First-principles data

Crystal	System	Method	Remark	Result
InGaZnO4 (R3m) with Sn on 25% of the Zn sites (3.1×10²¹ cm⁻³)	crystal with Ga and Zn in separate layers, periodic array of neutral dopants, at the undoped r2SCAN lattice, a competing form, site symmetry 3m	r2SCAN meta-GGA	not checked against measurements	energy relative to the preferred form with site symmetry m 0.05 eV; average distance from Sn to its nearest neighbors 2.177 Å; distance from Sn to its closest neighboring atom 2.168 Å; d_max(Sn–NN) 2.205 Å; off-centre displacement of tin 0.03 Å
InGaZnO4:Te (R3m, 11.1% substitution on the Ga site, [Te] = 1.4×10²¹ cm⁻³)	crystal with Ga and Zn in separate layers, periodic array of neutral dopants, at the undoped r2SCAN lattice, second-lowest competing form, site symmetry 1	r2SCAN meta-GGA	not checked against measurements	energy relative to the preferred form with site symmetry m 0.33 eV; average distance from Te to its nearest neighbors 2.213 Å; distance from Te to its closest neighboring atom 2.031 Å; d_max(Te–NN) 2.910 Å; off-centre displacement of tellurium 0.46 Å